DFT results

| Compound | Space group | Theory | Result |
|---|---|---|---|
| C10H6O6 | No. 15 | r²SCAN+rVV10 | electron mass (at 13° from [10−1]) 3.5 m_e; electron mass (at 22° from the normal to the ab plane) 7.4 m_e; electron mass (along b) 8.1 m_e |
| VUCeO6 | No. 163 | r²SCAN+U | sizes of spin moments (with spin-orbit coupling, Ce) 0.93 μB; sizes of spin moments (with spin-orbit coupling, V) 1.47 μB; net spin moment (with spin-orbit coupling) 2.97 μB per formula unit |